HfZr3Ge2 [Fmm2] / DFT (r2SCAN) / hafnium 5d occupation number per atom: 3.0 / Hf 5d-band center vs. E_F (occupied states): -1.49 eV / zirconium 4d occupation number per atom: 3.1 / Zr 4d-band center vs. E_F (occupied states): -1.46 eV / germanium 4s occupation number per atom: 1.3 / Ge 4s-band center vs. E_F (occupied states): -8.94 eV
ScPSe4 [P-1] / r2SCAN+rVV10 / formation energy: -0.9 eV/atom
Sc4AuAsSe2 [P2/m] / DFT (r2SCAN) / ρλ along the worst axis: 23.9 ×10⁻¹⁶ Ω m²
RaMnOsO6 [C2] / r2SCAN+U / electric field gradient (EFG) V_zz at radium nuclei: -27.3 ×10²¹ V/m² / η_Q(Ra): 0.14 / electric field gradient (EFG) V_zz at manganese nuclei: 3.49 ×10²¹ V/m² / η_Q(Mn): 0.41 / Mn NQCC (absolute value): 27.8 MHz / highest ν_NQR(Mn): 8.10 MHz
RbAg2ReBr8 [P-1] / hybrid DFT (HSE06) / computed minimum direct energy gap: 0.40 eV
Pb2(CO3)Cl2 [P4/mbm] / DFT (r2SCAN) / basal-plane hole effective mass: 2.5 m_e / effective mass of holes in the c direction: 0.52 m_e
CaCu6Ge2 [P4/mmm] / DFT (r2SCAN) / CIE L*: 81 / a*: 2 / colour coordinate b*: 3 / chroma C*: 4
MgCu5 [P-62m] / DFT (r2SCAN) / average Bader volume of Mg: 5.2 Å³ / average Bader volume of Cu: 13.9 Å³
Tl3Sm2DyS6 [C2/m] / r2SCAN+rVV10 / hole effective mass perpendicular to the ab plane: 0.21 m_e / a-axis hole effective mass: 0.55 m_e / hole effective mass along the b axis: 0.55 m_e
MnGaF5 [Immm] / r2SCAN+U / fluorine 2p occupation number per atom: 5.6 / centre of gravity of the occupied F 2p states with respect to the top of the valence band: -4.10 eV
SrZn2InAl [I4mm] / DFT (r2SCAN) / Im ε_inter at ħω = 3 eV: 17 / Im ε_inter at ħω = 5 eV: 3.7
TlCrRuO6 [P312] / DFT (r2SCAN) / net spin moment: 0.0 μ_B/atom